DFT results

crystal	theory	lattice thermal conductivity along a at 300 K by the Boltzmann equation in r2SCAN [W/(m K)]	lattice thermal conductivity along b at 300 K by the Boltzmann equation in r2SCAN [W/(m K)]	lattice thermal conductivity along c at 300 K by the Boltzmann equation in r2SCAN [W/(m K)]	free path beyond which half of the heat is carried at 300 K by the Boltzmann equation in r2SCAN [nm]	mean lattice thermal conductivity with one isotope of each element at 300 K by the Boltzmann equation in r2SCAN [W/(m K)]	share of the heat-carrying phonons' scattering that is by four-phonon collisions at 300 K by the Boltzmann equation in r2SCAN [%]
orthorhombic LiGaSe2	r²SCAN	7.46	7.11	8.49	129.1	7.94	13.0